Computed values

Within rev-vdW-DF2, ZrMoTiSe3Te3 in Cm (remark: doubtful: the cell and its end members may not have kept one structure) is found to have a ΔE_mix vs. Cm Mo2TiSe3Te3 and Cm Zr2TiSe3Te3 of 78.50 meV per atom.